Computed values

* GeBi2Se2Te2, sheet: GGA-PBEsol (remark: doubtful) electron affinity (EA) 4.55 eV
* WSe2 (tungsten diselenide), 2D sheet: r²SCAN electron affinity (EA) 3.69 eV
* GeBi2S2Te2, 2D sheet, +3.2% uniaxial strain in its plane, at right angles to a shortest lattice vector, other dimensions held: HSE06 (remark: doubtful) electron affinity (EA) 4.77 eV
* GeSSe, 2D sheet: HSE03 (remark: doubtful) electron affinity (EA) 5.70 eV
* SnSeS, 2D sheet, +3% biaxial strain in its plane: LDA electron affinity (EA) 5.65 eV
* ordered Hf0.5Zr0.5S2, 2D sheet, +2.4% uniaxial strain along a shortest lattice vector: HSE06@PBE electron affinity (EA) 4.78 eV
* HgGeBr5Cl, 2D sheet: PBE+D3 (remark: doubtful) electron affinity (EA) 5.27 eV
* CrCl3 (chromium(III) chloride), 2D sheet: LDA electron affinity (EA) 4.98 eV
* HfSnSeS3, 2D sheet, +2% uniaxial strain along a shortest lattice vector: GGA-PBEsol electron affinity (EA) 6.20 eV
* In6TeSSe4, 2D sheet, +3.2% uniaxial strain in its plane, at right angles to a shortest lattice vector, other dimensions held: GGA-PBE (remark: doubtful) electron affinity (EA) 4.59 eV
* BiSnSbS4, 2D sheet: GGA-PBEsol (remark: doubtful) electron affinity (EA) 5.20 eV
* Mo2SeS3, sheet: GGA-PBE (remark: doubtful) electron affinity (EA) 3.97 eV
* BiSb3Te6, 2D sheet: GGA-PBEsol electron affinity (EA) 4.35 eV
* ordered In0.75Ga0.25Te, 2D sheet, +1.5% biaxial strain in its plane: HSE06 electron affinity (EA) 4.07 eV
* HfSSe, 2D sheet: GGA-PBEsol electron affinity (EA) 5.06 eV
* GeSb2S4, 2D sheet: GGA-PBEsol (remark: doubtful) electron affinity (EA) 6.14 eV